Calculated properties

GGA-PBE run on Pb2ZrSnO6 (I4mm) (remark: doubtful: it includes the strain energy of another functional's geometry) finished: formation energy = -1.93 eV per atom